Calculated properties

At the level of a mean-field microkinetic model on rev-vdW-DF2 (worse than guessing on published processes), thermal ALD of CoSi2 on Co/Si-terminated CoSi2(110) from Co(Me-amd)2, then SiH2I2 (doses: 10 Pa for 2 s then 100 Pa for 10 s, with 5 s purges, Me-amd: N,N'-dimethylacetamidinate) (remark: this model missed its lab check; the model has no sink for the precursor's carbon, so any that stays limits growth; some by-products' volatility is assumed; no growth of CoSi2, with solid C favoured; that may be false, as this functional puts deposition too far uphill) shows a net growth per cycle of cobalt at a deposition temperature of 200 °C of 0.00 atoms/nm² and a net growth per cycle of silicon at a deposition temperature of 200 °C of 0.00 atoms/nm².

According to a mean-field microkinetic model on rev-vdW-DF2 (worse than guessing on published processes), thermal ALD of Co on Co(0001) from CoCp(CO)2, then H2O2 (doses: 10 Pa for 2 s then 100 Pa for 10 s, with 5 s purges) (remark: this model missed its lab check; may miss an oxide, with no Hubbard U; the model has no sink for the precursor's carbon, so any that stays limits growth; self-limited growth) has a net growth per cycle of cobalt at a deposition temperature of 300 °C of 3.6 atoms/nm² and a net growth per cycle of cobalt at a deposition temperature of 400 °C of 3.7 atoms/nm².